r2SCAN on r2SCAN+rVV10 geometries gives an O atom (bonded to H and C, and to Rh of the surface; donating an H bond to O) of intact adsorbed hexafluoroacetylacetone (enol) on adsorbate-free Rh (111) facet (coverage = 1.01/nm2) a ground-state Bader charge of O of -1.17 e, a Bader charge of O with the core hole (hole charge included) of -0.77 e and a Bader electrons gained by the adsorbate upon core-hole creation (overestimates the charge transfer) of 0.67.

binary-encounter-Bethe (BEB) theory on Hartree-Fock orbitals with an ωB97M-V threshold gives gaseous Al(OAc) (name: (acetato)aluminium) (remark: not checked against measurements) a total electron-impact ionization cross section Q_ion(10 eV) of 0.556 Å², a total electron-impact ionization cross section Q_ion(12 eV) of 1.16 Å², a total electron-impact ionization cross section Q_ion(15 eV) of 2.00 Å², a total electron-impact ionization cross section Q_ion(20 eV) of 3.78 Å², a total electron-impact ionization cross section Q_ion(30 eV) of 6.65 Å² and a total electron-impact ionization cross section Q_ion(50 eV) of 9.04 Å².

r2SCAN-D4//ωB97X-D3(BJ) gives gaseous GaMe2(NC4H8) (name: dimethyl(pyrrolidino)gallium) (remark: not checked against measurements; the ion is at best metastable) an EA_ad of -0.02 eV and a negative-ion vertical detachment energy of 0.73 eV.

r2SCAN+rVV10//rev-vdW-DF2 predicts that SiH₃OC(CH₃)(CHC(CH₃)(O)) on Cu(111) (remark: the same calculation in rev-vdW-DF2 missed its lab check; a lower, chelated state may have been missed; some starts fell apart, so it may be short-lived) has an adsorption energy E_ads (negative = bound) of -1.25 eV and a formation energy relative to CH₄(g), H₂O(g), SiH₄(g) and H₂(g) of 4.58 eV.

r2SCAN gives an In atom (bonded to 5 O; to 6 O without the defect; 2.42 Å from the defect) at an O vacancy (charge +2; the missing O was bonded to 2 In and 2 Zn; nearest metals Zn at 2.2 Å, In at 2.4 Å, In at 2.5 Å, Zn at 2.7 Å and Ga at 3.4 Å) in a-InGaZnO (In:Ga:Zn = 3:1:1) (remark: such values missed their lab check, which had only other elements; a learned potential made the glass) a C_Q (e²qQ/h) of ¹¹⁵In of 160 MHz and a η (EFG) of 0.79.

RPA@PBEsol//r2SCAN+rVV10 predicts that AlMe2Cl adsorbed on amorphous SiO2 with 4.1 Si-CH3 per nm² (adsorbed as the whole molecule, 0.69 per square nanometre) (remark: not checked against measurements; one small patch, and a learned potential made the glass; counts from the monomer, though the vapour can be largely dimers) has an adsorption energy (negative if bound) of -0.81 eV.

ωB97M-V//ωB97X-D3(BJ) predicts that gaseous Si(OEt)⁻ (triplet, anion of: ethoxosilicon) (remark: the singlet is spin-contaminated, so the true gap is probably about twice this) has a ΔE_elec(singlet − triplet) of 0.19 eV.

RPBE + Boltzmann transport gives Laves phase Mg₂Cu₃Si (remark: the same calculation in r2SCAN missed its lab check) an a-axis phonon-limited resistivity at 295 K of 12.1 μΩ-cm, an electron-phonon resistivity at 295 K along [001] of 5.25 μΩ-cm and a direction-averaged phonon-limited resistivity at 295 K of 8.43 μΩ-cm.

rev-vdW-DF2 predicts that the reaction CHNH* → CH* + NH* on Si-terminated ZrSi2(021) (axes c < a < b) (remark: not checked against measurements) has a reaction energy at infinite separation of the adsorbed species of -1.28 eV.

r2SCAN+rVV10 gives Si2H6 adsorbed on Ge(100)-(2×1), with one H on each dimer atom (coverage 0.78 per nm², intact) (remark: some Bader basins are ill defined) a net Bader charge of the adsorbate of -0.03 e.

RPBE gives Si on Ir's site paired with one Ir vacancy in IrSi (space group Pnma) (remark: not checked against measurements; the perfect crystal would probably distort at 0 K; the crystal distorts easily, so it may depend on the cell; may not be converged with the cell's size) a pair binding energy for Ir vacancy and Si on Ir's site (energy released on pairing) of 0.08 eV.

LDA predicts that barium-doped ZrO₂ in the polar Pca2_1 phase, Ba on 6.25% of cation sites with compensating V_O on 3.12% of O sites ((001) thin film under +2% epitaxial strain, equal biaxial, one Zr₃₀Ba₂O₆₂ SQS supercell, single-domain, Cartesian 1 along the longest lattice vector of the polar cell, 3 along +P with fluorite as the zero of polarization) (remark: not checked against measurements) has a piezoelectric tensor element e33 of -2.44 C m⁻², a piezoelectric tensor element e31 of -2.12 C m⁻², a piezoelectric tensor element e32 of -2.47 C m⁻², a piezoelectric tensor element e15 of -0.54 C m⁻² and a piezoelectric tensor element e24 of 0.40 C m⁻².

HSE06 + Boltzmann transport with a constant relaxation time predicts that HfCu₂P₂ (space group #164) (r2SCAN-relaxed structure) (remark: the same calculation in r2SCAN missed its lab check on Hall coefficients for a constant mean free path; the mean Hall coefficient's sign depends on the scattering that is assumed) has an ordinary Hall coefficient R0 at 295 K in a weak field parallel to a (negative for electron-like carriers) of -4.81 ×10⁻¹⁰ m³/C, a RH (ordinary, B → 0, B ∥ c, T = 295 K, negative if electron-like) of 36.0 ×10⁻¹⁰ m³/C and a direction-averaged ordinary low-field Hall coefficient RH at 295 K (negative for electrons) of 8.78 ×10⁻¹⁰ m³/C.

scalar-relativistic Hartree-Fock predicts that the Cl + Cs system (two neutral atoms in free space) (lowest-lying state found, central collision (b = 0), energy in the centre-of-mass frame) (remark: not checked against measurements) has a minimum internuclear distance at a collision energy of 1000 eV of 0.596 Å and a minimum internuclear distance at a collision energy of 3000 eV of 0.4013 Å.

r2SCAN with semicore states predicts that an O atom (bonded to 2 In and 2 Zn at 2.01 to 2.19 Å) in InGaZnO₄ (amorphous, low density, 5.24 g/cm³) (defect-free, melt-quenched sample 6) (remark: such values missed their lab check; a learned potential made the glass; the sign means little, as η is near 1) has an electric quadrupole coupling constant C_Q of the O-17 nucleus of -1.77 MHz.

r2SCAN+rVV10 predicts that the reaction GeH2* → Ge* + H2(g) (elimination from an adsorbed fragment; the group's H leaves with one of its own H atoms) bridging the two atoms of one dimer (Ge and Ge) on otherwise H-covered Si(001)-2×1, with its top layer of Ge (2.36 nm² cell) (remark: not checked against measurements) has a reaction energy ΔEr to the isolated products of 0.77 eV.

r2SCAN+rVV10 predicts that Al_Ga at the 180° domain wall parallel to (213̄0) in hexagonal wurtzite GaN (IDB* structure, kink-kink separation 2.5 cells, kink-mediated wall motion using the existing kinks, defect charge state q = 0, areal density 1/(87 Å²) on the wall) has a d_min(Al) at the lowest-energy domain-wall site of 1.86 Å, a Bader charge of Al at its most stable site at the domain wall of 2.50 e, a shortest bond distance around Al in the more stable domain of 1.89 Å and a q_Bader(Al) in the preferred domain of 2.50 e.

ωB97M-V//ωB97X-D3(BJ) gives gaseous CoO(OH)2 (name: dihydroxooxocobalt) an oxygen 2p content of the orbital containing the added electron in the relaxed negative ion of 91 %, a cobalt 3d content of the orbital containing the added electron in the relaxed negative ion of 7 % and a r_rms of the extra electron's orbital in the relaxed anion of 1.2 Å.

r2SCAN-D4//ωB97X-D3(BJ) predicts that cleavage of the CH₃CHF–F bond in gas-phase CH₃CHF₂ (parent molecule: 1,1-difluoroethane) (remark: not checked against measurements) has a 0 K bond dissociation energy of 5.00 eV.

r2SCAN+rVV10 predicts that samarium-doped Hf₀.₅Zr₀.₅O₂ in the polar Pca2_1 phase, Sm on 12.5% of cation sites with compensating V_O on 3.12% of O sites (zero external stress, one Hf₁₄Zr₁₄Sm₄O₆₂ SQS supercell, one domain, index 1 for the long axis and 3 for the polar axis, pointing along P relative to fluorite) (remark: not checked against measurements; the polar phase is strongly distorted; functionals disagree widely) has a 33 component of the piezoelectric strain tensor d of 0.6 pm/V and a substrate-clamped piezoelectric response d33,f along c of 0.22 pm/V.

PBE0-D3(BJ)/SMD//B3LYP-D4 gives the aqueous oxidation of the Si-Si bond of Si(SiH3)2(OH)-SiH3 (a cluster model of silicon) by HO2⁻ (no further explicit waters, etchant at 1 mol/L, multistep oxidation) (remark: this method missed its lab check; with so few waters the separated reactants lie too high, so the etchant seems too reactive) a complexation free energy at 25 °C (reactant complex minus separated reactants) of -36.7 kJ/mol, a free energy of TS1 (Si–O formation with H transfer) relative to the isolated reactants at 25 °C of 13.3 kJ/mol, a free energy ΔG of the reaction intermediate referenced to infinitely separated reactants (adduct, 25 °C) of -29.2 kJ/mol, a G_rel of TS2 (Si–O formation + Si–Si scission + O–O scission + H transfer, 25 °C, zero at isolated reactants) of -22.3 kJ/mol and a Gibbs energy ΔG of the post-reactive complex relative to the reactants at infinite separation (25 °C) of -525.4 kJ/mol.

HSE06 on r2SCAN+rVV10 geometries predicts that calcium-doped ZrO₂ in the polar Pca2_1 phase, Ca on 3.12% of cation sites with compensating V_O on 1.56% of O sites ((111)-oriented film at +2% epitaxial strain, biaxial, one Zr₃₁CaO₆₃ special quasirandom structure, uniform switching through the Pbcm phase, oxygen ions passing through the cation planes) (remark: not checked against measurements) has an activation barrier for ferroelectric switching of 168.1 meV per formula unit.

PBE0-D3(BJ)//ωB97X-D3(BJ) gives dissociative ionization of gaseous FeCl₂(CO)₄ into FeCl(CO)₄ + Cl⁺ + 2 e⁻ by electron impact (remark: not checked against measurements; the double hybrid and the other functionals disagree) a thermochemical onset at 0 K of 15.37 eV.

scalar-relativistic Hartree-Fock predicts that an isolated neutral Au–Au atom pair (lowest-lying state found, central collision (b = 0), energy in the centre-of-mass frame) (remark: not checked against measurements) has a minimum internuclear distance at a collision energy of 1 eV of 2.155 Å, a minimum internuclear distance at a collision energy of 3 eV of 2.031 Å, a minimum internuclear distance at a collision energy of 10 eV of 1.825 Å, a minimum internuclear distance at a collision energy of 30 eV of 1.589 Å, a minimum internuclear distance at a collision energy of 100 eV of 1.303 Å and a minimum internuclear distance at a collision energy of 300 eV of 1.043 Å.